We ran r2SCAN+rVV10 on an isolated AlN(10-10) slab of 6 cation planes built from the P6_3mc wurtzite phase (2×1 cell, with 2 H2O taken up on each face per 31 Å² cell) (remark: not checked against measurements) and found that its mean cation–N bond length for 4-coordinate N at the surface is 1.89 Å, its ⟨q_Bader⟩ of surface N_4c is -2.41 e, its mean cation–NH bond distance for 3-fold coordinated NH at the surface is 1.90 Å, its average net charge from Bader analysis of surface NH attached to 3 metal centers is -1.62 e, its mean cation–NH2 bond distance for 1-fold coordinated NH2 at the surface is 1.81 Å and its average q_Bader of surface NH2 bound to 1 cation is -0.77 e.

When an m-ZrO2 (001) slab in vacuum (P21/c, 6 cation layers) (with 1 × (3 O replaced by 2 N) on each face per 27 Å² cell) is calculated with r2SCAN+rVV10 (remark: not checked against measurements), the mean cation–N bond length for 4-coordinate N at the surface is 2.21 Å, the ⟨q_Bader⟩ of surface N_4c is -1.73 e, the mean cation–O bond length for 2-coordinate O at the surface is 2.04 Å and the ⟨q_Bader⟩ of surface O_2c is -1.30 e.

We ran r2SCAN+rVV10 on an m-Hf0.5Zr0.5O2 (-111) slab in vacuum (P21/c, 5 cation layers) (Hf and Zr in alternate planes, with 4 × (O replaced by NH) on each face per 44 Å² cell) (remark: not checked against measurements; sensitive to the arrangement of H) and found that its mean bond distance from N to its 4 nearest-neighbor cations at the surface where the vacuum level is higher is 2.13 Å, its avg. N Bader charge (bound to 4 cations, higher-E_vac face) is -1.69 e, its average bond length of 3-fold cation-coordinated NH at the termination with the higher vacuum level is 2.26 Å, its average net Bader charge of NH with 3 cation neighbors at the higher-vacuum-level surface is -1.24 e, its average bond length of 2-fold cation-coordinated NH2 at the termination with the higher vacuum level is 2.32 Å and its average net Bader charge of NH2 with 2 cation neighbors at the higher-vacuum-level surface is -0.64 e.

When a free-standing (111) film of 5 cation layers cut from polar orthorhombic (Pca21) HfO2 (polar axis c, with 1 × (O replaced by N on the positive face and H⁺ added on the negative face) per 45 Å² cell) is calculated with r2SCAN+rVV10 (remark: not checked against measurements), the mean bond length of N bound to 4 cations (inside the film) is 2.13 Å and the mean Bader charge of N bound to 4 cations (inside the film) is -1.66 e.